DFT results

Ac6AsS5 (space group P-3m1) / DFT-r2SCAN / bulk modulus K 75 GPa